r2SCAN meta-GGA run on AgAuCu₂Co₂Sn₂ (Pmmm), 2 + 2 superlattice (remark: doubtful: the cells may be in different spin or electronic states, so their differences needn't come from the stated change) finished: mean separation ⟨d⟩ between gold and its 12 closest neighbors = 2.815 Å
HSE06 hybrid DFT run on Ti₃Ag₃Pt₂ (R3̄m), 1 + 1 superlattice finished: computed energy band gap = 0.00 eV
rev-vdW-DF2 run on Zr₂Ta₂SeSTe₆ (P3m1), 1 + 1 superlattice finished: mean atomic volume = 26.7 Å^3/atom
PBEsol+D3 run on Rb2CuAuC4 (P4/mmm), 1 + 1 superlattice finished: harmonic average of the effective mass of holes over crystal directions = 0.814 m₀
r2SCAN meta-GGA run on LiPdAu (Imma), 1 + 1 superlattice finished: computed energy band gap = 0.00 eV
AM05 run on CeCoSiH (P4/nmm) finished: computed energy band gap = 0.00 eV
GGA-PBEsol run on AuIn2 (I4/mcm) finished: formation enthalpy = -0.18 eV atom⁻¹ [measured: AuIn2 (Fm-3m): formation enthalpy -18 kcal/mol (298.15 K)]
GGA-PBEsol run on InBiV₂O₈ (I4̄), 1 + 1 superlattice finished: electron band mass = 1.27 m₀